Compound  Symmetry  Functional  max. atomic moment [μB]  Volume magnetization μ0M [T]
MnRuF6  R-3, no. 148  r2SCAN  4.00  0.34